Computed values

zinc-blende GaAs [F-43m], interstitial Al, charge +1, no free-carrier scattering, 1e20 defects/cm³ by PBEsol (partly with r2SCAN force constants) + T-matrix and Boltzmann transport (remark: the same calculation in r2SCAN missed its lab check on dopants that give free carriers; the defect's scattering is probably a little low) → lattice thermal conductivity at 200 K 29.6 W/(m K), lattice thermal conductivity at 400 K 16.5 W/(m K), lattice thermal conductivity at 600 K 11.5 W/(m K)